Simulation summary

LDA run on Sc3AlN4 in P2/m (remark: doubtful: it includes the strain energy of another functional's geometry) finished: energy relative to the P21/m order = 22.19 meV/atom
r²SCAN+D3(BJ) run on TeAsI in Pm, Pm order with 67% unlike pairs finished: energy relative to the P21/m order = 155.2 meV/atom
rev-vdW-DF2 run on AgAuS in P1, P1-ordered, unlike-pair fraction 62% (remark: doubtful: the cells may differ in a second way, such as a distortion that only some of them made, so their differences needn't come from the stated change) finished: energy relative to the P21/m order = -13.42 meV/atom
r²SCAN+D3(BJ) run on SbSeCl in C2 (remark: doubtful: it includes the strain energy of another functional's geometry) finished: energy relative to the P21/m order = 82.14 meV/atom